First-principles data

Within HSE, Ba2CaB2N4 (R-3m) is found to have an average volume per atom of 17.0 Å3/atom.